Computed values

substrate-free HfO$_2$ film 6 cation layers thick, cut parallel to the ($\bar{1}$11) plane of the monoclinic P21/c crystal, with 2 H2O taken up on each face, doped with 2 Al for Hf and 1 O vacancy per 44 Å² cell, dopants in the middle layers | PBEsol on r²SCAN+rVV10 geometries (remark: not checked against measurements) | dopant solution energy with corundum Al2O3 and monoclinic HfO$_2$ as reservoirs: 1.431 eV per Al
substrate-free ZrO$_2$ film 6 cation layers thick, cut parallel to the (001) plane of the monoclinic P21/c crystal, 2×1 cell, bare, doped with 1 Al for Zr and 1 interstitial H per 54 Å² cell, dopants in the middle layers | PBEsol on r²SCAN+rVV10 geometries (remark: not checked against measurements) | reaction energy for Al doping that consumes corundum and H$_2$O and yields monoclinic ZrO$_2$: 0.762 eV per Al | abs. change in face-to-face E$_{vac}$ offset (doped vs. undoped): 0.06 eV